First-principles data

B1 C1 Re2 (space group #164) by PBEsol -> ΔHf -0.21 eV per atom